Simulation summary

| compound | symmetry | theory | max. longitudinal piezo coefficient e [C/m²] | largest longitudinal piezoelectric charge coefficient [pC/N] | largest shear piezoelectric strain coefficient [pC/N] | absolute hydrostatic piezoelectric constant dh [pC/N] | largest longitudinal piezoelectric voltage constant [mV m/N] | largest electromechanical coupling k_t² [%] |
|---|---|---|---|---|---|---|---|---|
| GeAs4Se8 | F-43m | r²SCAN+rVV10 and r²SCAN | 0.30 | 13.4 | 23.2 | 0.0 | 50.1 | 0.6 |